Computed values

According to r2SCAN+D3(BJ), ScAlO3 (space group Cm) (remark: doubtful: it includes the strain energy of another functional's geometry) has an enthalpy of formation of -3.5 eV/atom.